Q: What does rev-vdW-DF2//r2SCAN+rVV10 give for HNMe2 adsorbed on fluorinated rutile GeO2(110), with 5.6 terminal F and 5.6 bridging F per nm² (coverage 0.93 per nm², intact) (remark: not checked against measurements; the gap nearly closes, so it's sensitive to the cell and method; depends on the slab's thickness)?
A: The E$_{ads}$ (negative for stable adsorption) is -0.83 eV.

Task: estimate the G0W0@ωB97X-D3(BJ)//ωB97X-D3(BJ) result for gaseous MoCp(CO)(NO) (name: carbonyl(cyclopentadienyl)(nitrosyl)molybdenum) (remark: not checked against measurements).
Answer: binding energy of occupied level 7, counted from the highest, with levels of like energy grouped 14.3 eV, binding energy of occupied level 8, counted from the highest, with levels of like energy grouped 14.7 eV, binding energy of occupied level 9, counted from the highest, with levels of like energy grouped 14.8 eV, binding energy of occupied level 10, counted from the highest, with levels of like energy grouped 15.0 eV, binding energy of occupied level 11, counted from the highest, with levels of like energy grouped 15.8 eV and binding energy of occupied level 12, counted from the highest, with levels of like energy grouped 18.0 eV

Task: estimate the rev-vdW-DF2//r2SCAN+rVV10 result for the ligand transfer F* + In(CH3)3 → CH3* + InF(CH3)2, which hands CH3 to a top Al atom (originally bonded to 4 F and 2 O) on AlOF in the amorphous phase (1.39 nm² cell) (remark: not checked against measurements; one site of one small amorphous model; the starting site has a lower form).
Answer: reactant adsorption energy before reaction (negative means binding) -1.32 eV, energy of the separated products relative to the separated reactants 0.95 eV, energy change from the separated reactants to the products as adsorbed, desorption not included 0.04 eV and desorption energy of the volatile product 0.91 eV

Q: What does r2SCAN-D4//ωB97X-D3(BJ) give for the protonolysis reaction SiCl$_2$(OCH$_3$)$_2$(g) + CH$_3$OH(g) → SiCl(OCH$_3$)$_3$(g) + HCl(g) (remark: the same calculation in ωB97M-V missed its lab check on activation energies; part of the path wasn't followed, so the barrier may be higher)?
A: The ΔH‡ (298 K, singlet path, vs. separated reactants) is 54.9 kJ/mol.

Q: What does PW6B95-D3(BJ)//ωB97X-D3(BJ) give for gas-phase ligand exchange between SiH$_2$I$_2$ and BCl$_3$ to form SiHClI$_2$ and BHCl$_2$ (remark: not checked against measurements)?
A: The ΔH‡ (298 K, singlet path, vs. separated reactants) is 82.2 kJ/mol.

Task: estimate the r2SCAN meta-GGA result for Mo substituting for Co at the coincidence interface of Si-terminated CoSi2(111) with N-terminated WC-type TaN(0001) (one solute atom per 0.86 nm², matched at 7:12 surface cells, rotated by 10.9°, TaN strained by -2.2% and -2.2%) (remark: this method missed its lab check; an idealized interface, with no sites tried inside the TaN; a lower structure may exist; the clean interface may be only metastable; the conductor would break within itself first; the fracture surfaces are metastable).
Answer: Rice-Wang embrittlement energy per solute atom, signed negative for embrittlers and positive for cohesion enhancers, solute ending up on the TaN fracture surface 0.14 eV and ΔW$_{sep}$ (solute on the TaN fracture surface) 0.03 J/m^2

Task: estimate the PBE0-D3(BJ)//ωB97X-D3(BJ) result for the gas-phase dissociative electron attachment e⁻ + RhCp(vtms)(CO) → RhCp(vtms)⁻ (rearranged) + CO (vtms: vinyltrimethylsilane) (remark: not checked against measurements).
Answer: thermochemical reaction threshold ΔE(0 K) 0.87 eV

Task: estimate the r2SCAN+rVV10//rev-vdW-DF2 result for O$_2$(ads) → 2 O(ads) on the Rh(111) surface with a preadsorbed MeCp coverage of 1.9 nm⁻² (1.57 nm² cell) (remark: the same calculation in rev-vdW-DF2 missed its lab check on clean surfaces' barriers; the slab's lower magnetic state isn't used).
Answer: intrinsic activation energy of the surface step, from the adsorbed reactant 0.12 eV and E$_a$ of the reverse step, with the products adsorbed apart as the reference 2.76 eV

Task: estimate the TASK result for interstitial H near the orthorhombic Hf$_{0.5}$Zr$_{0.5}$O$_2$(100)/amorphous Al$_2$O$_3$ interface (0.2 Å into the orthorhombic Hf0.5Zr0.5O2 from interface 2, bonded to 1 O at charge +1, bonded to 1 Al at charge -1) (remark: one site in one model; a metastable level in HSE06; the H stays a proton, with its electrons on the stack's own atoms; its depth differs with its charge; the same calculation in HSE06 missed its lab check).
Answer: trap level E$_t$(0/-1) referenced to E$_V$ of orthorhombic Hf$_{0.5}$Zr$_{0.5}$O$_2$ 1.49 eV

Q: What does r2SCAN-D4/SMD//B3LYP-D4 give for Si-Si bond cleavage in Si(SiH$_3$)$_3$-SiH$_3$ (a cluster model of silicon) by NH$_2$O⁻ in aqueous solution (3 further explicit waters, etchant at 1 mol/L, associative path) (remark: this method missed its lab check)?
A: The ΔG of the product complex vs. separated reactants (25 °C) is -23.5 kJ/mol.

Q: What does DD-PBE0 on HSE06 geometries give for a cobalt dopant on a hafnium site in HfZrO$_4$ (HZO) (space group Pc) (polar orthorhombic phase, Hf and Zr in alternate (001) planes, charge -2, spin 3/2, about C1 symmetry, nucleus: Zr with 7 O at 1.98 to 2.29 Å, 3.6 Å from the atom with the most spin) (remark: hardly checked against measurements for such a metal; the isotropic part is numerically unsure by about 3 MHz; the isotropic part lacks core polarization)?
A: The a$_{iso}$(⁹¹Zr) is -0.55 MHz.

Q: What does B3LYP-D4/C-PCM with 12 explicit outer waters give for [Ge(H$_2$PO$_4$)(H$_2$O)$_2$]+ in water (trigonal pyramidal, singlet, ligand bound by 1 phosphoryl O, protonated at phosphoryl O ×2; ligand, in any protonation state: phosphate)?
A: The d$_{av}$(Ge–O_phosphoryl) is 1.936 Å, the average Ge–OH₂ bond length is 2.017 Å, the n$_{HB}$ donated to outer-shell waters is 5 and the number of H-bonds accepted from outer-shell waters is 4.

Q: What does DFT (PBEsol) give for a single Co adatom on Cu(111) with 0.25 ML W substituted into the top layer (remark: the same calculation in r2SCAN+rVV10 missed its lab check on metal adatoms; the adatom is metastable, as it's lower once it enters or rearranges the surface; functionals disagree on its spin; the added element's arrangement is assumed)?
A: The energy change on adsorbing an isolated atom on the surface (negative if bound) is -4.523 eV.

Task: estimate the harmonic transition-state theory on r2SCAN+rVV10//rev-vdW-DF2 result for the decomposition of CH$_3$CHNCH$_3$* into CH$_3$CNCH$_3$* and H* over Ni/Si-terminated NiSi(010) (lattice constants ordered b < a < c) (remark: the same calculation in rev-vdW-DF2 missed its lab check on barriers).
Answer: log10 of the rate constant of the forward reaction in s⁻¹ at 200 °C 6.6, log10 of the rate constant of the forward reaction in s⁻¹ at 300 °C 7.9, log10 of the rate constant of the forward reaction in s⁻¹ at 400 °C 8.8, log₁₀(k_−1/s⁻¹), reverse step, per site with θ = 1 for each reacting adsorbate, T = 300 °C 5.9 and log10 of the probability of reaction per surface impingement from the gas at 300 °C 0.0

Q: What does PBEsol (partly with r2SCAN force constants) + T-matrix and Boltzmann transport give for a molybdenum dopant on an indium site in zinc-blende indium arsenide (charge +1, 2 unpaired electrons, no free-carrier scattering, 1e20 defects/cm³) (remark: the same calculation in r2SCAN missed its lab check on dopants that give free carriers; leaves out scattering by the defect's spin or reorientation; the host's gap nearly or wholly closes in this functional)?
A: The κ$_L$ (300 K, defect mass perturbation only) is 20.3 W m⁻¹ K⁻¹.

Q: What does rev-vdW-DF2 give for the band of the rock of CH3 bonded to Si (the 3rd highest in wavenumber of 3 such; one mode per cell) at the reacting site after the step Si-H* + SiMe3(NMe2) → Si-SiMe3* + HNMe2 on Si(110), with one H on each top Si atom (1.3 nm² cell) (remark: the product may have lower forms)?
A: The wave number (harmonic) is 669 cm^-1.

Q: What does HSE06-D3//r2SCAN+rVV10 give for CF$_2$ adsorbate on Cl-modified α-cristobalite SiO$_2$(101) (Cl: 4.9 nm⁻²) (coverage 0.61 per nm², intact) (remark: not checked against measurements; at best metastable, as a reacted form is lower in r2SCAN+rVV10)?
A: The E$_{ads}$ (negative for stable adsorption) is -0.18 eV.

Task: estimate the rev-vdW-DF2 result for OOH on O/Ru(0001) at an O precoverage of 11.8 atoms/nm² (1.02 nm² cell) (remark: an adsorbed state may be short-lived).
Answer: net QTAIM charge on the adsorbate -0.43 e, adsorbate-induced work function change -0.34 eV and maximum harmonic vibrational wavenumber of the adsorbate 3561 cm^-1

Task: estimate the optB88-vdW//rev-vdW-DF2 result for SiH2I2 adsorbed on Si-terminated CoSi2(111) precovered with 3.4 acac per nm² (1.49 nm² cell, acac: acetylacetonate) (remark: the same calculation in rev-vdW-DF2 missed its lab check on clean surfaces; the surface itself rearranges; the layer rearranges into a lower form than its reference; the layer has a lower arrangement that the search missed).
Answer: adsorption energy (negative values indicate binding) -0.44 eV

Q: What does PBE0-D3(BJ)//ωB97X-D3(BJ) give for the gas-phase dissociative ionization e⁻ + MnCp(C2Me2)(CO) → Mn(C2Me2)(CO)⁺ + Cp + 2 e⁻ (C2Me2: 2-butyne) (remark: not checked against measurements; a ground state's spin is unsure)?
A: The thermochemical reaction threshold ΔE(0 K) is 8.91 eV.

Task: estimate the r2SCAN meta-GGA result for an In atom (bonded to 6 O; 3.62 Å from the defect) at interstitial H (charge -1; as H on metal; nearest metals In at 1.8 Å, In at 3.1 Å, In at 3.4 Å, In at 3.5 Å and In at 3.5 Å) in amorphous InGaZnO_x (In/Ga/Zn molar ratio 4/1/1) (remark: such values missed their lab check, which had only other elements; a learned potential made the glass; usually not the lowest form at this charge).
Answer: ¹¹⁵In C_Q -190 MHz and asymmetry parameter of the nuclear quadrupole interaction 0.80

Task: estimate the r2SCAN molecular dynamics result for the recoil ejection of AlF from the surface of AlN(0001), with three F for every four top Al atoms (kick along the outward normal to the group AlF as a whole with ligands that it shared with its neighbours, which has 3 Al-N, 1 Al-F and 1 F-Al bonds to the surface and whose Al lies 1.69 Å below the highest atom, 1.00 nm² cell at 0 K, one trajectory after a recoil of 13.12 eV, the departing fragment being the kicked atoms with any ligands that hung on them, less any that have broken away).
Answer: force pulling the departing fragment back at t = 7.43 fs 6.39 eV/Å, force pulling the departing fragment back at t = 15.93 fs 6.95 eV/Å, force pulling the departing fragment back at t = 26.05 fs 5.41 eV/Å, force pulling the departing fragment back at t = 38.9 fs 4.12 eV/Å, force pulling the departing fragment back at t = 60.97 fs 1.07 eV/Å and force pulling the departing fragment back at t = 90.71 fs -0.45 eV/Å

Q: What does PBEsol ΔSCF on HSE06 geometries give for an O atom (bonded to 2 Si at 1.62 to 1.63 Å with an angle of 146°; 4.3 Å from the defect's centre; 3.6 Å into the amorphous SiO2 from the interface) at an O vacancy (charge +2; 6.2 Å into the amorphous SiO2 from the interface) in a stack of monoclinic HfO2(001) on amorphous SiO2 (remark: atoms' shifts narrowly missed their lab check; one small model of the interface; includes a wider rearrangement of the stack; atoms move off their sites; not converged with the cell's size)?
A: The change in the same atom's O 1s binding energy on introducing the defect is 0.67 eV and the initial-state term of ΔE$_B$(O 1s) relative to the same atom in the defect-free model is 0.49 eV.

Task: estimate the HSE06+D3(BJ)//r2SCAN+rVV10 result for Co_4 cluster on the clean m-ZrO$_2$($\bar{1}$11) surface (lowest form found, unreacted with the surface) (remark: the same calculation in r2SCAN+rVV10 missed its lab check; rests on an intact structure that is metastable against reacting with the surface).
Answer: island binding energy per atom with respect to well-separated adatoms (> 0 if bound) 0.80 eV

Task: estimate the r2SCAN+rVV10 result for one Au atom on a substrate-free 1T-HfSe$_2$ single layer with an isolated Se vacancy in the upper atomic plane of Se (remark: this method missed its lab check).
Answer: energy relative to an adatom on the pristine sheet at the transition state for passing through 0.59 eV

Task: estimate the PBEsol at r2SCAN's lattice result for a defect pair of a silicon dopant on a hafnium site and a hafnium monovacancy in monoclinic hafnia (space group P2$_1$/c) (charge -3, C1 symmetry, local vibrational mode: the 2nd highest of 3, mainly a stretch of O-Si) (remark: its lab check passed, but had no case like this).
Answer: wave number within the harmonic approximation 998 cm^-1

Q: What does LAK on r2SCAN geometries give for an O atom (bonded to 1 In and 2 Ga; 3.03 Å from the defect) at an O vacancy (charge 0; the missing O was bonded to 3 Ga; nearest metals Ga at 1.4 Å, Ga at 1.7 Å, Ga at 2.4 Å, Ga at 3.5 Å and In at 3.6 Å) in amorphous InGaZnO_x (In/Ga/Zn molar ratio 1/4/1) (remark: such values missed their lab check; a learned potential made the glass)?
A: The oxygen-17 quadrupolar coupling C_Q is 4.88 MHz.

Q: What does rev-vdW-DF2 give for the band of the antisymmetric C-H stretch of CH3 bonded to Si (the highest in wavenumber of 3 such; 2 modes per cell) at the reacting site after the step SiMe3(NMe2) → SiMe3* + NMe2* on bare GaN(10$\bar{1}$0) (1.0 nm² cell) (remark: not checked against measurements; the product may have lower forms)?
A: The per-cell infrared absorption intensity for light polarized normal to the surface is 0.0 km/mol.

Q: What does r2SCAN+rVV10 give for orthorhombic Pca2_1 HfO$_2$ with Y and Gd on 6.25% and 6.25% of the cation sites and compensating V_O on 3.12% of the O sites (stress-free, one quasi-random Hf28Y2Gd2O62 cell, uniform polarization reversal through the tetragonal structure)?
A: The average displacement of the anions with respect to the cations is 0.417 Å and the path-averaged Z* per anion is -1.99 e.

Q: What does HSE06 on r2SCAN geometries give for an O atom (bonded to 1 Ga and 3 Zn at 1.86 to 2.16 Å) in a-GaZnO (Ga:Zn = 1:5) (defect-free, quenched sample 6) (remark: such values missed their lab check; a learned potential made the glass)?
A: The oxygen-17 quadrupolar coupling C_Q is 2.74 MHz.

Q: What does r2SCAN meta-GGA give for a Zn atom (bonded to 4 O; 3.38 Å from the defect) at an O vacancy (charge +2; the missing O was bonded to 1 Ga and 2 Zn; nearest metals Zn at 2.0 Å, Ga at 2.0 Å, Zn at 2.2 Å, Ga at 3.2 Å and Zn at 3.2 Å) in a-GaZnO (Ga:Zn = 1:2) (remark: not checked against measurements; a learned potential made the glass; includes a lasting rearrangement of the glass; without the cell's charged background, about 0.2 eV higher per unit of positive charge; with the core hole its sign may differ)?
A: The initial-state Zn 1s core-level binding energy shift relative to the Zn average in the defect-free film is -0.79 eV and the defect-induced initial-state shift in the Zn 1s binding energy of the same atom is -0.15 eV.

Task: estimate the rev-vdW-DF2 result for subsurface interstitial H under the Al-terminated θ-CuAl2(001) surface (1.4 H atoms/nm², most stable site up to 2.15 Å deep).
Answer: largest shift in a host atom's position 0.18 Å and strain energy in the host matrix 0.27 eV